Computed values

Within r2SCAN+U+rVV10, BaNi2(AsO4)2 (R-3) is found to have an incompressibility of 75 GPa.
Within G0W0@HSE06, orthorhombic palladium diselenide (start: HSE06) is found to have a min. Eg^dir (G0W0, HSE06 start) of 1.37 eV and a difference between the lowest direct and fundamental band gaps (E_dir − Eg) from G₀W₀ on top of HSE06 of 0.64 eV.